Relaxed structures from a DFT study of Na on Cd's site at the Cd core of the 30° Shockley partial in CdTe (F-43m)

They can include metastable forms and reference structures, such as a clean host or a free molecule. Learned potentials proposed many of the starting structures, and made any amorphous part.

The defect in the perfect supercell (Cd287NaTe288), relaxed in r2SCAN:
576
Lattice="24.0947 -22.7167 0 24.0947 22.7167 0 0 0 18.5481" pbc="T T T"
Te 24.097 -19.879 0.001
Cd 26.772 -18.933 0.002
Te 18.741 -16.089 0.002
Te 26.769 -16.094 0.002
Cd 21.419 -15.146 0.002
Cd 29.446 -15.146 0.002
Te 13.386 -12.304 0.001
Te 21.416 -12.306 0.001
Te 29.439 -12.309 0.003
Cd 16.063 -11.361 0.001
Cd 24.095 -11.36 0.001
Te 16.063 -8.52 0
Te 24.089 -8.521 0.001
Te 32.08 -8.522 0.02
Cd 10.71 -7.571 0
Cd 18.74 -7.574 0.001
Cd 26.768 -7.573 0
Te 10.711 -4.732 0
Te 18.742 -4.734 0
Te 26.774 -4.733 0
Te 34.811 -4.742 0.004
Cd 5.354 -3.785 0.001
Cd 13.388 -3.786 0
Cd 21.42 -3.789 0
Te 5.357 -0.946 0.001
Te 13.387 -0.947 0
Te 21.42 -0.95 -0.001
Te 29.452 -0.949 -0.002
Te 37.47 -0.905 0.018
Te 45.517 -0.949 0.001
Cd 0.001 -0.004 0.002
Cd 8.033 0 0.001
Cd 16.064 0 0
Cd 24.097 0 -0.002
Cd 40.157 0.002 -0.002
Te 8.033 2.838 0.001
Te 16.063 2.839 0
Te 32.126 2.837 -0.001
Te 40.159 2.848 0.003
Cd 10.711 3.788 0.001
Cd 26.771 3.787 -0.002
Cd 34.801 3.789 -0.001
Cd 42.837 3.786 0.002
Te 10.711 6.623 0.001
Te 26.77 6.627 -0.002
Te 34.802 6.631 0
Cd 13.386 7.589 -0.001
Cd 21.411 7.581 -0.001
Cd 29.446 7.573 -0.001
Cd 37.48 7.571 0.001
Te 29.448 10.413 -0.001
Cd 16.081 11.37 0.036
Cd 24.085 11.363 -0.001
Cd 32.123 11.36 0
Te 32.129 14.2 0
Cd 18.735 15.119 0.037
Cd 26.773 15.146 -0.001
Te 26.774 17.986 0.001
Cd 21.402 18.921 -0.001
Te 16.117 14.16 0.079
Cd 22.755 -18.936 2.319
Te 22.755 -16.095 2.32
Te 30.791 -16.088 2.319
Cd 17.402 -15.146 2.321
Cd 25.432 -15.148 2.32
Te 17.401 -12.306 2.32
Te 25.428 -12.308 2.321
Te 33.47 -12.297 2.314
Cd 12.047 -11.359 2.319
Cd 20.079 -11.361 2.32
Cd 28.107 -11.361 2.321
Cd 36.153 -11.341 2.301
Te 12.049 -8.518 2.318
Te 20.076 -8.521 2.319
Te 28.087 -8.521 2.327
Te 36.143 -8.505 2.309
Cd 14.726 -7.573 2.318
Cd 22.754 -7.575 2.319
Cd 30.761 -7.571 2.334
Cd 38.852 -7.6 2.319
Te 6.696 -4.73 2.319
Te 14.726 -4.733 2.319
Te 22.758 -4.735 2.318
Te 30.786 -4.73 2.321
Te 38.809 -4.741 2.308
Cd 9.372 -3.785 2.319
Cd 17.404 -3.787 2.318
Cd 25.436 -3.788 2.317
Cd 33.472 -3.794 2.308
Cd 41.485 -3.806 2.3
Te 41.494 -0.956 2.315
Te 1.344 -0.944 2.32
Te 9.372 -0.946 2.32
Te 17.403 -0.948 2.318
Te 25.434 -0.947 2.316
Te 33.461 -0.947 2.321
Cd 4.019 0.002 2.32
Cd 12.049 0 2.32
Cd 20.081 -0.003 2.317
Cd 28.113 -0.001 2.314
Cd 36.132 0.019 2.333
Cd 44.168 -0.009 2.316
Te 4.02 2.842 2.32
Te 12.048 2.838 2.32
Te 20.08 2.835 2.316
Te 28.11 2.839 2.316
Te 44.173 2.834 2.319
Te 36.136 2.859 2.325
Cd 6.696 3.791 2.319
Cd 14.724 3.788 2.319
Cd 22.756 3.788 2.316
Cd 30.788 3.785 2.317
Cd 38.82 3.786 2.322
Te 14.724 6.624 2.317
Te 22.755 6.626 2.315
Te 30.786 6.626 2.317
Te 38.819 6.629 2.321
Cd 17.409 7.55 2.329
Cd 9.374 7.583 2.315
Cd 25.431 7.575 2.317
Cd 33.462 7.575 2.318
Te 17.418 10.378 2.34
Te 25.433 10.414 2.315
Te 33.464 10.415 2.318
Cd 20.078 11.36 2.322
Cd 28.108 11.361 2.318
Te 20.12 14.196 2.341
Te 28.116 14.2 2.317
Cd 22.782 15.147 2.33
Cd 30.789 15.148 2.318
Te 22.76 17.987 2.317
Cd 25.433 18.932 2.319
Te 24.096 -19.879 4.637
Cd 26.773 -18.93 4.637
Te 18.739 -16.096 4.638
Te 26.774 -16.091 4.637
Cd 21.416 -15.15 4.638
Cd 29.452 -15.141 4.636
Te 13.384 -12.304 4.638
Te 21.415 -12.309 4.638
Te 29.451 -12.302 4.637
Cd 16.062 -11.361 4.638
Cd 24.092 -11.362 4.64
Cd 32.133 -11.355 4.633
Te 16.061 -8.521 4.637
Te 24.084 -8.522 4.64
Te 32.122 -8.515 4.638
Cd 10.712 -7.57 4.637
Cd 18.738 -7.574 4.637
Cd 26.759 -7.572 4.645
Cd 34.807 -7.575 4.624
Te 10.712 -4.731 4.637
Te 18.741 -4.735 4.637
Te 26.769 -4.732 4.638
Te 34.801 -4.731 4.636
Te 42.831 -4.735 4.631
Cd 5.356 -3.782 4.638
Cd 13.389 -3.785 4.637
Cd 21.419 -3.79 4.636
Cd 29.449 -3.785 4.636
Cd 37.485 -3.793 4.622
Te 21.419 -0.951 4.634
Te 45.511 -0.95 4.636
Te 5.359 -0.943 4.638
Te 13.388 -0.946 4.638
Te 29.444 -0.944 4.637
Te 37.477 -0.947 4.637
Cd 8.034 0.005 4.638
Cd 16.065 0 4.638
Cd 24.096 -0.001 4.634
Cd 32.123 -0.002 4.636
Cd 40.158 -0.011 4.633
Te 8.035 2.844 4.638
Te 16.064 2.838 4.638
Te 24.095 2.839 4.634
Te 32.122 2.841 4.638
Te 40.157 2.834 4.638
Cd 10.712 3.795 4.637
Cd 18.745 3.773 4.64
Cd 26.771 3.787 4.634
Cd 34.797 3.795 4.644
Cd 42.834 3.779 4.637
Te 10.712 6.632 4.636
Te 18.75 6.608 4.646
Te 26.771 6.626 4.634
Te 34.799 6.635 4.64
Cd 13.39 7.584 4.635
Cd 21.421 7.571 4.638
Cd 29.447 7.573 4.635
Cd 37.479 7.572 4.639
Te 13.387 10.421 4.631
Te 21.426 10.407 4.639
Te 29.45 10.413 4.635
Cd 16.07 11.36 4.636
Cd 24.098 11.358 4.639
Cd 32.124 11.363 4.636
Te 24.117 14.197 4.647
Te 32.131 14.202 4.635
Cd 18.742 15.138 4.635
Cd 26.787 15.148 4.642
Te 26.777 17.988 4.638
Cd 21.411 18.923 4.635
Cd 24.092 22.713 4.637
Te 16.069 14.195 4.662
Cd 22.756 -18.935 6.956
Te 22.757 -16.094 6.956
Te 30.791 -16.087 6.956
Cd 17.4 -15.151 6.956
Cd 25.435 -15.146 6.956
Te 17.398 -12.31 6.956
Te 25.434 -12.306 6.956
Te 33.468 -12.298 6.955
Cd 12.046 -11.357 6.956
Cd 20.076 -11.364 6.956
Cd 28.113 -11.357 6.956
Te 12.048 -8.517 6.956
Te 20.07 -8.523 6.956
Te 28.107 -8.517 6.956
Te 36.134 -8.512 6.954
Cd 14.725 -7.573 6.956
Cd 22.746 -7.574 6.956
Cd 30.788 -7.572 6.955
Cd 38.812 -7.568 6.954
Te 6.699 -4.728 6.956
Te 14.726 -4.734 6.956
Te 22.754 -4.735 6.956
Te 30.785 -4.731 6.955
Te 38.812 -4.727 6.953
Cd 9.374 -3.781 6.956
Cd 17.404 -3.788 6.956
Cd 25.431 -3.785 6.955
Cd 33.467 -3.79 6.954
Cd 41.494 -3.799 6.954
Te 41.494 -0.953 6.955
Te 1.34 -0.946 6.956
Te 9.375 -0.942 6.956
Te 17.404 -0.949 6.955
Te 25.429 -0.945 6.955
Te 33.461 -0.946 6.954
Cd 4.015 0.002 6.956
Cd 12.051 0.006 6.956
Cd 20.084 -0.011 6.956
Cd 28.106 0.003 6.955
Cd 36.141 -0.005 6.954
Cd 44.17 -0.009 6.956
Te 4.018 2.842 6.956
Te 12.05 2.844 6.956
Te 20.086 2.826 6.956
Te 28.106 2.843 6.955
Te 36.138 2.84 6.955
Te 44.174 2.834 6.956
Cd 6.695 3.791 6.956
Cd 14.727 3.793 6.956
Cd 22.76 3.783 6.955
Cd 30.783 3.787 6.955
Cd 38.818 3.779 6.956
Te 14.725 6.63 6.955
Te 22.762 6.621 6.955
Te 30.784 6.628 6.956
Te 38.817 6.622 6.956
Cd 9.375 7.581 6.956
Cd 17.405 7.57 6.955
Cd 25.436 7.571 6.956
Cd 33.458 7.581 6.956
Te 17.408 10.404 6.954
Te 25.441 10.41 6.956
Te 33.462 10.42 6.956
Cd 12.055 11.366 6.955
Cd 20.082 11.358 6.954
Cd 28.114 11.359 6.956
Te 20.09 14.197 6.953
Te 28.128 14.199 6.956
Cd 22.761 15.145 6.956
Cd 30.799 15.15 6.957
Te 22.756 17.985 6.956
Cd 25.431 18.93 6.956
Te 16.071 14.194 9.246
Te 24.096 -19.879 9.274
Cd 26.772 -18.93 9.274
Te 18.739 -16.096 9.274
Te 26.774 -16.091 9.274
Cd 21.416 -15.15 9.274
Cd 29.452 -15.141 9.275
Te 13.384 -12.304 9.274
Te 21.415 -12.309 9.274
Te 29.451 -12.302 9.274
Cd 16.062 -11.361 9.274
Cd 24.093 -11.362 9.273
Cd 32.132 -11.354 9.278
Te 16.061 -8.521 9.275
Te 24.084 -8.522 9.271
Te 32.123 -8.515 9.273
Cd 10.712 -7.57 9.276
Cd 18.737 -7.575 9.276
Cd 26.759 -7.572 9.267
Cd 34.809 -7.575 9.286
Te 10.712 -4.731 9.274
Te 18.74 -4.735 9.275
Te 26.768 -4.732 9.273
Te 34.8 -4.73 9.274
Te 42.83 -4.735 9.278
Cd 5.357 -3.782 9.274
Cd 13.389 -3.785 9.274
Cd 21.419 -3.791 9.276
Cd 29.448 -3.785 9.273
Cd 37.485 -3.794 9.284
Te 21.419 -0.952 9.277
Te 45.511 -0.95 9.275
Te 5.359 -0.943 9.273
Te 13.388 -0.947 9.273
Te 29.444 -0.944 9.272
Te 37.476 -0.947 9.271
Cd 8.035 0.005 9.274
Cd 16.065 0 9.274
Cd 24.096 -0.001 9.277
Cd 32.123 -0.002 9.272
Cd 40.156 -0.011 9.277
Te 8.035 2.844 9.274
Te 16.064 2.838 9.274
Te 24.095 2.838 9.277
Te 32.122 2.841 9.273
Te 40.157 2.834 9.274
Cd 10.712 3.795 9.274
Cd 18.745 3.773 9.271
Cd 26.771 3.787 9.277
Cd 34.796 3.795 9.267
Cd 42.834 3.779 9.274
Te 10.712 6.633 9.275
Te 18.75 6.609 9.266
Te 26.772 6.626 9.277
Te 34.799 6.635 9.272
Cd 13.39 7.584 9.276
Cd 21.421 7.571 9.272
Cd 29.447 7.574 9.277
Cd 37.479 7.571 9.273
Te 13.386 10.421 9.279
Te 21.426 10.408 9.27
Te 29.45 10.413 9.277
Cd 16.07 11.358 9.273
Cd 24.098 11.358 9.273
Cd 32.124 11.362 9.277
Te 24.117 14.197 9.265
Te 32.132 14.202 9.277
Cd 18.744 15.139 9.273
Cd 26.787 15.149 9.271
Te 26.777 17.988 9.274
Cd 21.411 18.923 9.277
Cd 24.091 22.713 9.275
Cd 22.755 -18.936 11.593
Te 22.755 -16.095 11.592
Te 30.791 -16.087 11.593
Cd 17.402 -15.147 11.591
Cd 25.432 -15.148 11.592
Te 17.401 -12.306 11.592
Te 25.428 -12.308 11.591
Te 33.47 -12.298 11.596
Cd 12.046 -11.359 11.594
Cd 20.078 -11.361 11.592
Cd 28.107 -11.361 11.591
Cd 36.153 -11.341 11.61
Te 12.049 -8.519 11.594
Te 20.076 -8.521 11.593
Te 28.087 -8.521 11.585
Te 36.144 -8.505 11.6
Cd 14.725 -7.573 11.594
Cd 22.753 -7.575 11.593
Cd 30.761 -7.571 11.577
Cd 38.852 -7.6 11.588
Te 6.696 -4.73 11.593
Te 14.726 -4.733 11.593
Te 22.757 -4.736 11.594
Te 30.784 -4.729 11.588
Te 38.809 -4.742 11.597
Cd 9.372 -3.785 11.593
Cd 17.403 -3.787 11.594
Cd 25.435 -3.788 11.594
Cd 33.471 -3.794 11.603
Cd 41.485 -3.805 11.61
Te 41.494 -0.955 11.595
Te 1.344 -0.944 11.591
Te 9.372 -0.946 11.592
Te 17.403 -0.948 11.593
Te 25.434 -0.948 11.594
Te 33.46 -0.947 11.588
Cd 4.019 0.003 11.592
Cd 12.049 0 11.592
Cd 20.081 -0.003 11.595
Cd 28.113 -0.002 11.596
Cd 36.13 0.02 11.575
Cd 44.168 -0.009 11.596
Te 4.02 2.842 11.592
Te 12.048 2.838 11.591
Te 20.081 2.835 11.595
Te 28.11 2.839 11.594
Te 44.173 2.835 11.593
Te 36.136 2.86 11.585
Cd 6.696 3.791 11.593
Cd 14.724 3.787 11.593
Cd 22.755 3.788 11.594
Cd 30.788 3.785 11.595
Cd 38.82 3.786 11.591
Te 14.723 6.623 11.594
Te 22.755 6.627 11.595
Te 30.786 6.626 11.594
Te 38.818 6.628 11.591
Cd 17.408 7.548 11.583
Cd 9.374 7.582 11.596
Cd 25.43 7.575 11.595
Cd 33.462 7.574 11.594
Te 17.418 10.377 11.569
Te 25.433 10.414 11.596
Te 33.464 10.415 11.594
Cd 20.078 11.36 11.587
Cd 28.108 11.361 11.595
Te 20.121 14.196 11.567
Te 28.116 14.2 11.595
Cd 22.784 15.148 11.583
Cd 30.79 15.148 11.595
Te 22.761 17.988 11.594
Cd 25.434 18.933 11.593
Te 16.12 14.158 13.825
Te 24.097 -19.878 13.91
Cd 26.773 -18.932 13.91
Te 18.741 -16.089 13.91
Te 26.769 -16.093 13.91
Cd 21.419 -15.146 13.91
Cd 29.446 -15.145 13.91
Te 13.386 -12.305 13.912
Te 21.416 -12.306 13.911
Te 29.44 -12.308 13.909
Cd 16.063 -11.361 13.911
Cd 24.094 -11.361 13.911
Cd 32.121 -11.358 13.915
Te 16.063 -8.521 13.912
Te 24.089 -8.521 13.911
Te 32.079 -8.522 13.891
Cd 10.71 -7.572 13.912
Cd 18.74 -7.574 13.912
Cd 26.767 -7.574 13.912
Cd 34.768 -7.601 13.93
Te 10.711 -4.732 13.911
Te 18.741 -4.735 13.911
Te 26.774 -4.733 13.911
Te 34.813 -4.743 13.904
Te 42.834 -4.74 13.921
Cd 5.354 -3.785 13.911
Cd 13.387 -3.786 13.911
Cd 21.42 -3.789 13.912
Cd 29.456 -3.792 13.915
Cd 37.488 -3.748 13.921
Te 21.42 -0.95 13.912
Te 5.357 -0.946 13.911
Te 13.387 -0.947 13.911
Te 29.452 -0.949 13.911
Te 37.468 -0.903 13.89
Te 45.518 -0.947 13.91
Cd 0.002 -0.003 13.91
Cd 8.033 0 13.911
Cd 16.064 0 13.911
Cd 24.097 0 13.912
Cd 32.133 -0.006 13.913
Cd 40.157 0 13.913
Te 8.033 2.838 13.91
Te 16.063 2.838 13.911
Te 24.095 2.839 13.912
Te 32.126 2.838 13.911
Te 40.159 2.847 13.909
Cd 10.711 3.787 13.91
Cd 18.741 3.785 13.913
Cd 26.772 3.787 13.912
Cd 34.801 3.789 13.912
Cd 42.837 3.786 13.91
Te 10.71 6.622 13.911
Te 18.739 6.621 13.915
Te 26.77 6.627 13.912
Te 34.802 6.631 13.912
Cd 13.385 7.588 13.912
Cd 21.41 7.581 13.911
Cd 29.446 7.573 13.912
Cd 37.48 7.571 13.911
Te 13.39 10.417 13.923
Te 21.411 10.418 13.914
Te 29.448 10.413 13.913
Cd 16.081 11.366 13.877
Cd 24.085 11.364 13.912
Cd 32.123 11.36 13.912
Te 24.101 14.202 13.915
Te 32.129 14.2 13.912
Cd 18.738 15.12 13.873
Cd 26.773 15.146 13.914
Te 26.775 17.986 13.912
Cd 21.403 18.924 13.913
Cd 22.767 -18.924 16.23
Te 22.759 -16.085 16.23
Te 30.772 -16.107 16.23
Cd 17.403 -15.147 16.23
Cd 25.437 -15.143 16.23
Te 17.401 -12.306 16.23
Te 25.431 -12.304 16.23
Te 33.43 -12.341 16.23
Cd 12.046 -11.359 16.23
Cd 20.079 -11.361 16.23
Cd 28.11 -11.358 16.23
Cd 36.093 -11.348 16.229
Te 36.029 -8.557 16.227
Te 12.049 -8.519 16.23
Te 20.077 -8.521 16.23
Te 28.099 -8.519 16.23
Cd 14.725 -7.573 16.23
Cd 22.754 -7.575 16.23
Cd 30.784 -7.579 16.23
Na 38.809 -7.557 16.226
Te 6.695 -4.731 16.23
Te 14.726 -4.734 16.23
Te 22.758 -4.735 16.23
Te 30.796 -4.735 16.229
Te 38.817 -4.599 16.224
Cd 9.371 -3.785 16.23
Cd 17.403 -3.787 16.23
Cd 25.437 -3.788 16.23
Cd 33.488 -3.804 16.227
Cd 41.475 -3.747 16.227
Te 33.47 -0.955 16.228
Te 1.339 -0.949 16.23
Te 9.372 -0.946 16.23
Te 17.403 -0.948 16.23
Te 25.436 -0.948 16.229
Te 41.521 -0.902 16.23
Cd 4.014 -0.006 16.23
Cd 12.049 0.001 16.23
Cd 20.081 -0.003 16.23
Cd 28.115 -0.002 16.229
Cd 36.146 0.002 16.23
Cd 44.196 0.019 16.23
Te 4.011 2.833 16.23
Te 12.048 2.839 16.23
Te 20.081 2.835 16.229
Te 28.111 2.839 16.229
Te 36.14 2.848 16.23
Te 44.184 2.858 16.23
Cd 6.688 3.774 16.23
Cd 14.725 3.791 16.23
Cd 22.755 3.79 16.229
Cd 30.788 3.784 16.23
Cd 38.82 3.785 16.23
Te 14.723 6.627 16.229
Te 22.752 6.628 16.229
Te 30.787 6.625 16.23
Te 38.819 6.628 16.23
Cd 9.355 7.547 16.23
Cd 17.398 7.588 16.231
Cd 25.428 7.576 16.229
Cd 33.462 7.574 16.23
Te 17.388 10.415 16.23
Te 25.43 10.415 16.229
Te 33.464 10.415 16.23
Cd 20.055 11.376 16.229
Cd 28.105 11.36 16.23
Te 20.071 14.211 16.229
Te 28.116 14.199 16.23
Cd 22.74 15.141 16.231
Cd 30.789 15.147 16.23
Te 22.756 17.984 16.23
Cd 25.428 18.927 16.23
Cd 32.119 -11.357 18.545
Cd 34.769 -7.601 18.525
Te 42.832 -4.741 18.535
Cd 29.457 -3.792 18.544
Cd 37.488 -3.752 18.529
Cd 32.133 -0.006 18.544
Te 24.095 2.84 18.546
Cd 18.741 3.785 18.546
Te 18.74 6.621 18.545
Te 13.39 10.418 18.535
Te 21.411 10.417 18.543
Te 24.1 14.201 18.545
